{"compound": "Ge1 Ir1 Pd1", "space_group": "P4/nmm, No. 129", "system": "Pb substitutional on Ge (Pb_Ge), site fraction 1/8", "method": "TPSS", "density of states within about 0.4 eV of the Fermi level [states/eV per atom]": 0.663}